Simulation summary

MoSe2-supported H-MoSTe layer (Te-Mo-S upward) in AbA BcB registry, atomic planes listed from the bottom, A/B/C for anions, layers strained to share one in-plane unit cell | rev-vdW-DF2 (remark: not checked against measurements) | energy of the valence band top measured from the vacuum level above -6.170 eV | CBM energy referenced to the top-surface vacuum level -5.456 eV
monoclinic ZrO2 (space group P21/c), Ba on the Zr site, total magnetic moment 2 μB for q = +2 and 1 μB for q = +1 | HISS (remark: the same atoms are lower as another defect; from an extrapolated curve; such barriers missed their lab check, and real ones can be far lower) | classical e⁻ capture barrier (CCD curve crossing, q_initial = +2) 1.88 eV | activation barrier for capture of an electron at charge +2, Marcus model 2.19 eV
α-quartz SiO2(0001) with 9.7 geminal silanols per nm², etch step (*O)2SiF2 + HF(g) + MeOH(g) → (*O)SiF3 + *OH + CH3OH(g) (HF breaking the Si-O back bond, with MeOH as the proton's relay), 1.44 nm² cell | transition-state theory on r2SCAN+rVV10 (remark: this method missed its lab check on barriers; a higher saddle may lie on the way; a lower path may exist) | log10 of the rate constant in s⁻¹ for passage from the adsorbed state through the TS at 25 °C -15.0 | log10 of the rate constant in s⁻¹ for passage from the adsorbed state through the TS at 250 °C -3.7 | log10 of the rate constant in s⁻¹ for passage from the adsorbed state through the TS at 600 °C 2.3
bare Mo(110), band of the umbrella of CH3 bonded to Mo and Si (mixed with the antisymmetric deformation of CH3 bonded to Mo and Si; 2 modes per cell) at the reacting site before the step F* + SiMe3* → SiMe3F (earlier: SiMe3F dissociates at its bond to F), 1.1 nm² cell | r2SCAN+rVV10 (remark: such values missed their lab check in r2SCAN+rVV10) | harmonic vibrational frequency (intensity-weighted average) 1340 1/cm | harmonic frequency of the deuterated isotopologue (D replacing H) 1005 1/cm
first intermediate in the aqueous oxidation of the Si-H bond of Si(SiH3)2(OH)-H (a cluster model of silicon) by peracetic acid with HF, 3 further explicit waters, etchant at 1 mol/L, its parts already together, multistep oxidation; at this point: adduct | B3LYP-D4/C-PCM | length of the Si–H bond to the leaving group 1.483 angstrom
polar orthorhombic (Pca21) Hf0.75Zr0.25O2 with Si on 3.12% of the cation sites, stress-free, one quasi-random Hf23Zr8SiO64 cell | r2SCAN+rVV10 | average volume per cation 33.21 Å^3 | average polar anion displacement relative to the fluorite structure 0.260 angstrom
wurtzite AlN (space group P63mc), S on N's site, charge 0, spin 1/2, about Cs symmetry, nucleus: Al with 4 N at 1.86 to 1.90 Å, 4.99 Å from the atom with the most spin, mean of 2 alike | PBEsol on HSE06 geometries (remark: the sign means little, as η is near 1) | quadrupole coupling constant C_Q(²⁷Al) 2.20 MHz
reaction Ru(CH2CHCH2)2(cod)* → Ru(CH2CHCH2)(cod)* + CH2CHCH2* on Ru(0001) precovered with 7.5 O per nm², 1.59 nm² cell, cod: 1,5-cyclooctadiene | optB88-vdW//rev-vdW-DF2 (remark: the same calculation in rev-vdW-DF2 missed its lab check on clean surfaces' barriers; the saddle is mainly another motion than the bond's breaking) | activation energy from the adsorbed reactant 1.14 eV
ordered Hf0.5Zr0.5O2 (space group Pc), N interstitial, total spin moment of 0 μB in the +3 charge state and 1 μB in the +2 charge state, with a metastable structure in the +2 charge state | r2SCAN (remark: from an extrapolated curve; such values missed their lab check) | energy released on relaxing charge state +2 from the equilibrium geometry of charge state +3 to its own 4.24 eV
clean TiN(100) surface, C atom (bonded to 3 H and C; one of 4 alike) of intact adsorbed Si(OEt)4, θ = 0.86 nm⁻² | RPBE ΔSCF on r2SCAN+rVV10 geometries (remark: not checked against measurements; the hole is probably overscreened in this small cell) | core-level C 1s binding-energy shift (relative to C bonded to 3 H and C in gaseous Si(OEt)4, after adding the adsorbate-free surface's work function) -1.63 eV
H-terminated Si(100)-(2×1) (one H per dimer atom), adsorbed product of the step Si-H* + Cu(hfac)2 → Si-Cu(hfac)* + Hhfac, θ = 0.85 nm⁻² | r2SCAN on r2SCAN+rVV10 geometries (remark: the product may have lower forms) | change in the vacuum energy level from the adsorbate-free to the adsorbate-covered surface 0.58 eV
the reaction TiCpCl3* → TiCpCl2* + Cl* on Al-terminated Al3Ti(110) precovered with 2.9 CH3CH(CH2)CH3 per nm², 1.4 nm² cell | rev-vdW-DF2 (remark: this method missed its lab check on clean surfaces' barriers; the layer rearranges into a higher form than its reference, and a lower one may exist; the search may have missed a lower arrangement of the layer; any barrier to entering the layer is left out) | energy of the activated complex relative to the reactant in the gas phase -0.42 eV
Nb (space group Im-3m), Nb-site Au impurity at the edge dislocation (b = 1/2⟨111⟩), Burgers vector b = 1/2⟨111⟩, ξ = ⟨112⟩, glide on (110), linear defect density of 1 per 8.0 Å | PBEsol | shortest interatomic distance to Au at the core 2.64 angstrom | Löwdin charge on Au at the dislocation core 0.66 e | lowest-energy site to core center distance 0.8 angstrom | excess Voronoi volume of its most stable site in the clean dislocation core -3.1 %
NiSi2 (space group Fm-3m), randomly distributed F_Si substitutional defects, 12.1 defects per 100 lattice sites, i.e. 18% of the Si sublattice | PBEsol (remark: the lattice partly rebuilt itself on relaxing; not fully relaxed) | shortest F–F distance 2.31 angstrom | minimum interatomic distance r_min for F-Ni pairs 1.82 angstrom | minimum interatomic distance r_min for F-Si pairs 1.61 angstrom | shortest Ni–Ni distance 2.71 angstrom | minimum interatomic distance r_min for Ni-Si pairs 2.08 angstrom | shortest Si–Si distance 2.40 angstrom
Mo3Al (space group Pm-3n), structure type Cr3Si, shear plane (001), shear direction [110], other σ_ij = 0 | r2SCAN | modulus of rigidity at low strain 112 GPa
MgO (space group Fm-3m), Ga on Mg's site, charge 0, spin 1/2, about Oh symmetry, nucleus: O with 6 Mg at 2.10 to 2.11 Å, 3.64 Å from the atom with the most spin, mean of 8 alike | HSE06 (remark: this charge is never the stable one) | isotropic hyperfine parameter a for ¹⁷O -4.86 MHz | uniaxial hyperfine constant b of the oxygen-17 nucleus (A∥ = a + 2b) -0.22 MHz | C_Q(¹⁷O) 0.01 MHz | spin-up minus spin-down electron count in the atom's Voronoi cell 0.001 electrons | atomic s spin population ρ_s (PAW sphere) 0.001 electrons
t-KNbO3(001) (space group P4mm) between Rh-terminated RhAl(001) electrodes in short circuit, 16 cation planes thick, ending in NbO2 below and KO above, CsCl-type RhAl strained to fit the film, abrupt single-domain model, polarized toward the top interface, reached by spontaneous reversal from the opposite polarity | TASK on r2SCAN+rVV10 geometries (remark: the same calculation in HSE06 missed its lab check; the electrode is strained by up to 5.6%; sensitive to the k-mesh; carriers spilled into the film in r2SCAN+rVV10, so barriers and fields reflect a pinned band edge, not the interface) | conduction-band offset from the electrode Fermi level (P away from the interface) 0.13 eV | E_C − E_F at the interface that the polarisation points towards -0.18 eV | E_F − E_V at the interface that the polarisation points away from 2.31 eV | p-type Schottky barrier with polarisation pointing towards the interface 2.62 eV
CH3 adsorbed on Ir(111) precovered with 2.9 PF3 per nm², 1.03 nm² cell | RPBE//rev-vdW-DF2 (remark: the same calculation in rev-vdW-DF2 missed its lab check on clean surfaces) | E_ad (negative = bound) -1.74 eV | coverage-induced change in adsorption energy from the clean surface (positive if weaker) -0.05 eV
(V_O + H) near the interface of amorphous SiO2 with overlying orthorhombic Hf0.5Zr0.5O2(100), offset 3.0 Å from interface no. 1 toward the interior of the orthorhombic Hf0.5Zr0.5O2 | HSE06 (remark: one site in one model; includes a wider rearrangement of the stack; not checked against measurements) | binding energy (positive if bound) relative to interstitial H 6.2 Å into the orthorhombic Hf0.5Zr0.5O2 (Fermi level at the CBM of orthorhombic Hf0.5Zr0.5O2) -0.39 eV
amorphous phase of In-Ga-Zn-O with 1:1:2 cation stoichiometry, O atom (bonded to 2 Ga and 1 Zn at 1.89 to 1.93 Å), undefected host, quenched structure no. 8 | r2SCAN (remark: such values missed their lab check; a learned potential made the glass) | nuclear quadrupole coupling constant C_Q of ¹⁷O 3.41 MHz | asymmetry η_Q of the quadrupole coupling tensor 0.66
reaction 2 MoCl5(g) + 10/3 (CH3)2NNH2(g) → Mo2N(s) + 10/3 CH3NCH2(g) + 7/6 N2(g) + 10 HCl(g) | rev-vdW-DF2 (remark: this method missed its lab check, putting depositions too far uphill) | E_elec(products) − E_elec(reactants) 2.06 eV | Gibbs free energy of reaction at 200 °C and 1 bar partial pressure of each gas -5.37 eV | Gibbs free energy of reaction at 300 °C and 1 bar partial pressure of each gas -6.64 eV | Gibbs free energy of reaction at 400 °C and 1 bar partial pressure of each gas -7.92 eV
hydroxylated anatase TiO2 (001) facet with 4.7 singly coordinated OH groups per nm², C atom (in C2H6Al; bonded to 3 H and Al; C-Al 1.95 Å) of the adsorbed product of the step O-H* + AlMe3 → O-AlMe2* + CH4, θ = 0.78 nm⁻² | HSE06 ΔSCF on r2SCAN+rVV10 geometries (remark: not checked against measurements; the real surface's full reconstruction is left out; the product may have lower forms) | C 1s binding energy shift relative to C bonded to 3 H and Al in gas-phase trimethylaluminum -1.41 eV
HfN (space group Fm-3m), Zr on the Hf site, rich limits from the elemental reference phases or the onset of spontaneous vacancy formation, neglecting secondary compound phases | RPBE on r2SCAN geometries (remark: not checked against measurements) | defect formation energy of dissolved Zr, Hf-rich chemical potentials, bulk Zr reference -0.59 eV | defect formation energy of dissolved Zr, N-rich chemical potentials, bulk Zr reference -1.36 eV
the gas-phase abstraction Ta(N(CH3)2)5 + OH → Ta(CH3NCH2)(N(CH3)2)4 + H2O | PBE0-D3(BJ)//ωB97X-D3(BJ) (remark: the same calculation in ωB97M-V missed its lab check on transition metals' reaction enthalpies) | heat of reaction ΔH at 298 K -128.5 kJ/mol